According to r²SCAN+D4, monoclinic ordered Ga0.5Al0.5N (Cm) (uniaxial [100] strain of +2.25%, laterally clamped) has a computed minimum vertical band gap of 3.281 eV.
At the HSE06+D3(BJ) level, monoclinic BiSbTe5 (Cm) shows a computed minimum vertical band gap of 0.736 eV.
At the rev-vdW-DF2 level, monoclinic KNaYScSe4 (P2/m) shows a computed minimum vertical band gap of 1.503 eV.
At the HSE06 level, tetragonal Rb2TiCl4Br2 (I4/m) (using the Rb2ZrCl4Br2 cell parameters) shows a computed minimum vertical band gap of 3.294 eV.
At the HSE06 level, tetragonal InGaB2N4 (I-42m) (ε_biax = -0.8% in the (110) plane) shows a computed minimum vertical band gap of 3.342 eV.
At the HSE06 level, monoclinic PbGeSi4 (Cm) shows a computed minimum vertical band gap of 0.781 eV.
According to HSE06, trigonal cesium hexafluorohafnate (P-3m1) has a computed minimum vertical band gap of 9.384 eV.
According to r2SCAN, Ca2Sb2O7 (C2/m) has a computed minimum vertical band gap of 3.340 eV.
According to HSE06, K2Cd2OSe2 (C2/m) has a computed minimum vertical band gap of 2.301 eV.
At the HSE06 level, monoclinic ordered Mg0.25Cd0.75S (C2/m) (using the MgCd3Se4 cell parameters) shows a computed minimum vertical band gap of 1.970 eV.
At the HSE06 level, ScAlN2 (P4/mmm) (-2.4% biaxial strain in the (001) plane) shows a computed minimum vertical band gap of 1.711 eV, a total energy per atom referenced to zero strain of 18.49 meV/atom and a mean in-plane stress σ_∥ (positive = tensile) of -13.15 GPa.
At the TPSSh level, monoclinic Sn3Pb3S2Se4 (C2) (ε_biax = +0.5% in the (010) plane) (remark: doubtful: the gap is so narrow that the bands may be crossed or inverted) shows a computed minimum vertical band gap of 0.128 eV.
According to HSE06, monoclinic RbNaMgO2 (rubidium sodium magnesium oxide) (C2/c) has a computed minimum vertical band gap of 4.261 eV.
According to PBEsol, spinel magnesium indium oxide (Fd-3m) has a computed minimum vertical band gap of 1.919 eV.
At the MN12-SX level, KN3 (R-3m) shows a computed minimum vertical band gap of 4.739 eV.
At the GW (G0W0@r²SCAN) level, Sr2AgO2Cl (R-3m) shows a computed minimum vertical band gap of 4.641 eV.
According to HSE06, trigonal Cd2SnSSe2 (P3m1) (using the Cd2ZnSSe2 cell parameters) has a computed minimum vertical band gap of 1.411 eV.
At the MVS level, MgCd2Hg2Te5 (R3m) shows a computed minimum vertical band gap of 1.673 eV.
According to r2SCAN, orthorhombic CaBaTi2O6 (calcium barium titanium oxide) (Amm2) has a computed minimum vertical band gap of 3.175 eV.
At the r²SCANh level, orthorhombic YSc2GaN4 (yttrium scandium gallium nitride) (Cmmm) shows a computed minimum vertical band gap of 1.539 eV.
At the HSE06 level, monoclinic MgPb5SSe5 (P2/m) (ε_biax = +4.5% in the (001) plane) shows a computed minimum vertical band gap of 0.885 eV, a total energy per atom referenced to zero strain of 23.88 meV/atom and a mean in-plane stress σ_∥ (positive = tensile) of 2.931 GPa.
Experimentally, BaTa2O6 (tetragonal, P4/mbm) has a band gap of 3.8 eV. At the r2SCAN level, tetragonal barium metatantalate (P4/mmm) shows a computed minimum vertical band gap of 3.048 eV.
According to HSE06, tetragonal BaBe2Sb2 (barium beryllium antimonide) (I4/mmm) (remark: doubtful) has a computed minimum vertical band gap of 0.468 eV.
According to r2SCAN, monoclinic RuAsTe (P2_1/c) ([100], [010] shear strain component = +5.4%) has a computed minimum vertical band gap of 1.218 eV.